DFT results

| Crystal | Space group | Case | Method | Elastic strain energy [meV per atom] | Mean in-plane stress (negative in compression) [GPa] |
|---|---|---|---|---|---|
| LuYSi2O7 | C2/m, monoclinic | -1% biaxial strain parallel to (100) | PET-OMat-S (machine-learned potential) | 1.728 | -2.137 |